Simulation summary

GeSnSe4, sheet, on the lattice of HfSnSe4 | HSE06 hybrid DFT | electron affinity 5.5 eV
InS, two-dimensional (2D) nanosheet, uniaxially strained in-plane by +0.8%, normal to a shortest lattice vector | PBEsol+D3(BJ) | electron affinity 4.6 eV
PbCl2, two-dimensional (2D) nanosheet, uniaxial strain εxx = -0.5%, x ∥ shortest lattice vector | HSE06 hybrid DFT | electron affinity 3.9 eV
ZrTiS2Se2, two-dimensional (2D) nanosheet | HSE06 hybrid DFT (remark: doubtful: the step to a band edge, which was taken from another method's bands, may not hold here) | electron affinity 5.3 eV
ordered GaSe0.5S0.5, two-dimensional (2D) nanosheet, biaxially strained in plane by -2% | r2SCAN meta-GGA (remark: doubtful) | electron affinity 3.6 eV
GaSe, sheet | PBE+D4 | electron affinity 3.7 eV
SnSe2, two-dimensional (2D) nanosheet, uniaxially strained in-plane by +2.4%, normal to a shortest lattice vector | WC | electron affinity 5.4 eV
GeBi2Te4, two-dimensional (2D) nanosheet, uniaxial strain εxx = -1%, x ∥ shortest lattice vector | r2SCAN meta-GGA (remark: doubtful) | electron affinity 4.1 eV
ZrTiSnSe6, two-dimensional (2D) nanosheet, biaxially strained in plane by -1.2% | DFT (PBEsol) | electron affinity 5.3 eV
HfZrSn2S8, sheet, on the lattice of HfZrSn2Se8 | DFT-LDA | electron affinity 6.6 eV
Sc2SeTe2, sheet, +1.2% uniaxial strain in its plane, at right angles to a shortest lattice vector | DFT (PBE) | electron affinity 4.7 eV
Pb2SSe, sheet | SCAN (remark: doubtful) | electron affinity 2.9 eV
HfPt2SSe5, sheet, +2% uniaxial strain along a shortest lattice vector | DFT (PBE) (remark: doubtful) | electron affinity 4.8 eV
CoNiO4, two-dimensional (2D) nanosheet | r2SCAN meta-GGA | electron affinity 7.9 eV
ordered Hf0.5Zr0.5S2, two-dimensional (2D) nanosheet | DFT (PBE) | electron affinity 5.2 eV
BiSbGa2Te6, two-dimensional (2D) nanosheet | HSE06@PBE (remark: doubtful) | electron affinity 4.4 eV
Sb2SeTe2, two-dimensional (2D) nanosheet, biaxially strained in plane by -1.5% | LAK (remark: doubtful) | electron affinity 3.7 eV
Hf4SnPtS12, two-dimensional (2D) nanosheet | DFT (PBEsol) | electron affinity 5.0 eV
BiSb3Se2Te4, two-dimensional (2D) nanosheet, +1.6% in-plane uniaxial strain perpendicular to the shortest lattice vector, other dimensions fixed | HSE06 hybrid DFT | electron affinity 4.3 eV
WMoSe4, sheet, +1.5% uniaxial strain along a shortest lattice vector | HSE06 hybrid DFT | electron affinity 3.6 eV
WSeTe, two-dimensional (2D) nanosheet, biaxially strained in plane by +2% | PBE0@PBE (remark: doubtful) | electron affinity 3.4 eV
Sc2Te3, sheet | HSE06 hybrid DFT | electron affinity 4.5 eV
ordered WSe1.5S0.5, two-dimensional (2D) nanosheet | HSE06@PBE | electron affinity 3.3 eV
TiS2, sheet | DFT (PBE) | electron affinity 5.7 eV